## gaseous Mo(cod)(CO)3, name: tricarbonyl(1,5-cyclooctadiene)molybdenum
binary-encounter-Bethe (BEB) theory on Hartree-Fock orbitals with an ωB97M-V threshold results
remark: not checked against measurements; Hartree-Fock's electronic state may differ from DFT's
total electron-impact ionization cross section at 50 eV: 29.4 Å²
total electron-impact ionization cross section at 70 eV: 31.7 Å²
total electron-impact ionization cross section at 100 eV: 31.4 Å²
total electron-impact ionization cross section at 200 eV: 25.5 Å²
total electron-impact ionization cross section at 500 eV: 15.3 Å²
total electron-impact ionization cross section at 1000 eV: 9.34 Å²

## gaseous Rh(CNMe), name: (methyl isocyanide)rhodium
binary-encounter-Bethe (BEB) theory on Hartree-Fock orbitals with an ωB97M-V threshold results
remark: not checked against measurements; Hartree-Fock's electronic state may differ from DFT's
total electron-impact ionization cross section at 50 eV: 11.2 Å²
total electron-impact ionization cross section at 70 eV: 11.8 Å²
total electron-impact ionization cross section at 100 eV: 11.6 Å²
total electron-impact ionization cross section at 200 eV: 9.39 Å²
total electron-impact ionization cross section at 500 eV: 5.66 Å²
total electron-impact ionization cross section at 1000 eV: 3.47 Å²